{"compound": "a-SiO2 (4.1 OH/nm²)", "system": "reaction O-H* + MoOF4 → O-MoOF3* + HF, 1.45 nm² supercell, gas pressure 10 Pa", "method": "transition-state theory on HSE06-D3(BJ)//r2SCAN+rVV10", "remark": "r2SCAN+rVV10 missed its lab check on sticking probabilities; one patch of a glass that a learned potential made; the slab has a lower form", "log10(net TOF / s⁻¹) at 150 °C, without competing reactions": 4.3, "log10(net TOF / s⁻¹) at 250 °C, without competing reactions": 4.0, "log10(net TOF / s⁻¹) at 350 °C, without competing reactions": 3.4, "log10(net TOF / s⁻¹) at 450 °C, without competing reactions": 2.9}